First-principles data

Q: What does PBEsol give for Cu<sub>3</sub>Rh<sub>2</sub> (No. 166)?
A: The cell volume per atom is 12.4 Å3/atom.